PET-OMat-S (machine-learned potential) run on K2SnCd2Te4 (space group C2/m) finished: E_f = -0.64 eV/atom
r2SCAN run on LiAgCu (space group Imm2) finished: electron-phonon coupling strength λ = 0.244, electron mean free path λ (300 K) = 20.97 nm
r2SCAN run on LiYSTe (space group P3m1) finished: mean atomic volume = 26.7 A^3/atom
rVV10 run on In2TeSe (space group Cm) (remark: doubtful: it relaxed to a cell whose proportions differ from the given one's by over 8%) finished: mean atomic volume = 31.0 A^3/atom
HSE06 run on Ca3Bi2 (calcium bismuthide) (space group P-3m1) (remark: doubtful: it relaxed to a cell whose proportions differ from the given one's by over 8%) finished: calculated bandgap = 1.03 eV
PBEsol run on AlYGaSn (space group Pmmm) finished: calculated bandgap = 0.00 eV
TASK run on RbKCa2Sb2 (space group P4mm) finished: calculated smallest direct gap = 2.998 eV
OFR2 run on Cu4Si (space group I4/m), +0.75% [001] uniaxial strain finished: DOS within ~0.2 eV of E_F = 0.259 states/eV per atom, elastic strain energy = 0.277 meV/atom, σ (uniaxial, tension positive) = 0.837 GPa
optB88-vdW run on rhombohedral graphite (carbon), under +3.38% shear between [1-100] and [11-20] finished: lowest Γ-point phonon frequency excluding acoustic modes (imaginary reported as negative) = 842.5 cm^-1
PBEsol run on HfMn2O6 (space group P-31m) (remark: not the ground state) finished: hole effective mass (harmonic mean over directions) = 1.472 m_e, highest spin moment of any atom = 2.492 μ_B
PET-MAD-S 1.6 (machine-learned potential) run on B3PAsSb (space group Imm2), under 9 GPa pressure finished: average κ_L at 300 K = 225.8 W/(m·K), average lattice thermal conductivity of the isotopically pure crystal at 300 K = 265.6 W/(m·K)
LDA run on CdSc2O4 (space group P-42m) finished: E_f = -2.82 eV/atom
RPA@r²SCAN run on Ta2VB4 (space group Immm) finished: E_f = -0.77 eV/atom
r²SCAN+SOC run on Sc6As2PSe3 (space group C2/m) finished: calculated bandgap = 0.00 eV
r2SCAN run on CsAlTe2 (space group C2/c) finished: hole effective mass (harmonic mean over directions) = 0.980 m_e, highest Γ-point phonon frequency of the simulation cell = 358.6 cm^-1
rVV10 run on In2Sb2SeSTe4 (space group Cm) finished: highest Γ-point phonon frequency of the simulation cell = 188.9 cm^-1, alloy formation enthalpy from the C2/m parent compounds InSbSeTe2 and InSbSTe2 = 3.271 meV/atom
AM05 run on CuGaSTe (space group I212121) finished: E_f = -0.34 eV/atom
MACE-MPA-0 (machine-learned potential) run on TiRuIrPt (space group Pmmm) finished: bulk modulus B_0 = 266 GPa
HSE06 run on cubic double perovskite strontium aluminum niobate, (110) plane strained biaxially by -1% finished: calculated bandgap = 4.49 eV
r2SCAN run on Ir2RhZn (space group Pmm2) finished: DOS within ~0.2 eV of E_F = 0.836 states/eV per atom, average Fermi velocity = 3.552 10⁵ m/s, unscreened plasma energy averaged over polarisation directions = 5.167 eV, ρ × λ (directional average) = 8.579 10⁻¹⁶ Ω m²
r²SCAN+rVV10+SOC run on CaLaIr2Sn2 (space group P4mm) finished: DOS within ~0.4 eV of E_F = 0.503 states/eV per atom
HSE06 run on VZn5 (space group Cmmm) finished: DOS within ~0.2 eV of E_F = 0.293 states/eV per atom, G_H = 56.84 GPa, aggregate Young's modulus Y (VRH) = 143.7 GPa, isotropic Poisson ratio (VRH) = 0.264, longitudinal sound velocity v_l (polycrystalline) = 4.912 km/s, S-wave velocity of the polycrystalline material = 2.782 km/s
HSE06 run on HfO2 (space group Pmn21), +3.38% shear strain between [100] and [010] finished: calculated bandgap = 5.46 eV [experimental value: unstrained HfO2 (monoclinic, P21/c): band gap 6.0 eV (approximate)]
SevenNet-0 (machine-learned potential) run on MoTa2VC3 (space group R3m) (remark: without LO-TO splitting) finished: top zone-centre optical mode = 641 cm^-1